DFT results

According to ωB97M-V//ωB97X-D3(BJ), bond cleavage in isolated Si(SiH3)Cl3⁻ giving SiCl3 + SiH3⁻ (remark: not checked against measurements) has a dissociation energy D_0 of 2.48 eV.

At the ωB97M-V//ωB97X-D3(BJ) level, the reaction InCl2(OH)⁺(g) → InCl2⁺(g) + OH(g) (remark: not checked against measurements) shows a dissociation energy D_0 of 0.95 eV.

At the ωB97M-V//ωB97X-D3(BJ) level, the reaction Te(CF3)Cl⁺(g) → TeCl⁺(g) + CF3(g) (remark: not checked against measurements) shows a dissociation energy D_0 of 1.89 eV.

At the ωB97M-V//ωB97X-D3(BJ) level, AuCl(C2H4)⁻(g) → Au(C2H4)(g) + Cl⁻(g) (remark: not checked against measurements) shows a dissociation energy D_0 of 1.70 eV.

According to ωB97M-V//ωB97X-D3(BJ), the gas-phase dissociation GeF4(OH2)⁺ (in loosely held pieces) → GeF3(OH2) + F⁺ (remark: not checked against measurements; DFT may falsely share the charge between the ion's pieces) has a dissociation energy D_0 of 10.66 eV.

According to ωB97M-V//ωB97X-D3(BJ), the gas-phase H-loss channel [AlHI2]⁺ → [AlI2]⁺ + H (remark: not checked against measurements) has a dissociation energy D_0 of 1.21 eV.

According to ωB97M-V//ωB97X-D3(BJ), the gas-phase dissociation RuCl3(OH)⁻ → RuCl3 + OH⁻ (remark: not checked against measurements) has a dissociation energy D_0 of 4.84 eV.

At the ωB97M-V//ωB97X-D3(BJ) level, the gas-phase dissociation TiCl3(SMe)⁻ → TiCl3 + SMe⁻ (remark: not checked against measurements; unsure, as CCSD(T) disagrees) shows a dissociation energy D_0 of 3.49 eV.

According to ωB97M-V//ωB97X-D3(BJ), the gas-phase dissociation Si(NMe2)⁻ → Si + NMe2⁻ (remark: not checked against measurements; a ground state's spin is unsure) has a dissociation energy D_0 of 3.52 eV.

According to ωB97M-V//ωB97X-D3(BJ), the gas-phase dissociation Ru(C2Me2)(CO)4⁺ → Ru(C2Me2)(CO)3 + CO⁺ (C2Me2: 2-butyne) (remark: not checked against measurements) has a dissociation energy D_0 of 8.09 eV.

At the ωB97M-V//ωB97X-D3(BJ) level, the gas-phase dissociation ZrCl3(NMe2)⁺ → ZrCl3⁺ + NMe2 (remark: not checked against measurements; a structure keeps a stray imaginary mode) shows a dissociation energy D_0 of 3.16 eV.

At the ωB97M-V//ωB97X-D3(BJ) level, gas-phase fragmentation of the SiH(NSi2H6)⁻ anion to Si(NSi2H6)⁻ and atomic hydrogen (remark: not checked against measurements) shows a dissociation energy D_0 of 3.17 eV.

At the ωB97M-V//ωB97X-D3(BJ) level, the gas-phase dissociation CoCl(tmeda)⁺ → Co(tmeda) + Cl⁺ (tmeda: tetramethylethylenediamine) (remark: not checked against measurements; a ground state's spin is unsure) shows a dissociation energy D_0 of 12.71 eV.

According to ωB97M-V//ωB97X-D3(BJ), gas-phase fragmentation of the NbCl5(OH2)⁻ anion to NbCl4(OH2)⁻ and atomic chlorine (remark: not checked against measurements) has a dissociation energy D_0 of 3.47 eV.

At the ωB97M-V//ωB97X-D3(BJ) level, the gas-phase dissociation GeH2Br⁻ → GeH2 + Br⁻ (remark: not checked against measurements) shows a dissociation energy D_0 of 1.53 eV.

At the ωB97M-V//ωB97X-D3(BJ) level, the gas-phase dissociation GeCl2(SMe2)⁻ (in loosely held pieces) → GeCl(SMe2)⁻ (as loosely held pieces) + Cl (remark: not checked against measurements) shows a dissociation energy D_0 of 4.30 eV.

According to ωB97M-V//ωB97X-D3(BJ), the gas-phase dissociation SbCl2(OEt)⁺ → SbCl2⁺ + OEt (remark: not checked against measurements; a structure keeps a stray imaginary mode; the ion is at best metastable) has a dissociation energy D_0 of 1.73 eV.

According to ωB97M-V//ωB97X-D3(BJ), the gas-phase dissociation YHEt2⁻ (rearranged) → YHEt + C2H5⁻ (remark: not checked against measurements) has a dissociation energy D_0 of 3.55 eV.

At the ωB97M-V//ωB97X-D3(BJ) level, the gas-phase dissociation Zr(MeCp)Me⁺ → Zr(MeCp)⁺ + CH3 (remark: not checked against measurements) shows a dissociation energy D_0 of 2.78 eV.

At the ωB97M-V//ωB97X-D3(BJ) level, the gas-phase dissociation HOCO⁺ → C(OH) + O⁺ (parent molecule: hydroxyformyl radical) (remark: not checked against measurements) shows a dissociation energy D_0 of 12.39 eV.

According to ωB97M-V//ωB97X-D3(BJ), the gas-phase dissociation Nb(NtBu)F2⁻ → NbF2⁻ + NtBu (remark: not checked against measurements) has a dissociation energy D_0 of 5.26 eV.

At the ωB97M-V//ωB97X-D3(BJ) level, the gas-phase dissociation SiCl3(OH)⁺ → SiCl2(OH) + Cl⁺ (remark: not checked against measurements) shows a dissociation energy D_0 of 6.67 eV.

According to ωB97M-V//ωB97X-D3(BJ), the reaction AlCl2(PH3)⁺(g) → AlCl2⁺(g) + PH3(g) (remark: not checked against measurements) has a dissociation energy D_0 of 2.01 eV.

According to ωB97M-V//ωB97X-D3(BJ), the gas-phase dissociation CH2(SiMe3)2⁺ → (CH3)2SiCH2Si(CH3)3⁺ (rearranged) + CH3 (parent molecule: bis(trimethylsilyl)methane) (remark: not checked against measurements) has a dissociation energy D_0 of 0.83 eV.